{"formula": "reaction MoCp2* + O* → Mo(Cp)* + cyclo[CH(O)CHCHCHCH]* on Mo(110)", "xc": "harmonic transition-state theory on optB88-vdW//rev-vdW-DF2", "remark": "the same calculation in rev-vdW-DF2 missed its lab check on barriers; only an estimate, as no saddle converged", "log10 of the forward rate constant in site⁻¹ s⁻¹ at 200 °C and unit coverages": -8.6, "log10 of the forward rate constant in site⁻¹ s⁻¹ at 300 °C and unit coverages": -4.7, "log10 of the forward rate constant in site⁻¹ s⁻¹ at 400 °C and unit coverages": -2.1, "log10(k_rev/s⁻¹) at 300 °C, per site at unit coverages": 10.0}
{"formula": "the reaction CCHCHCHC* → CHCHC* + CHC* on Ru(0001)", "xc": "harmonic transition-state theory on RPBE//rev-vdW-DF2", "log10(kf/s⁻¹) at 200 °C": -5.2, "log10(kf/s⁻¹) at 300 °C": -2.0, "log10(kf/s⁻¹) at 400 °C": 0.3, "log10(k_rev/s⁻¹) at 300 °C, per site at unit coverages": 2.5}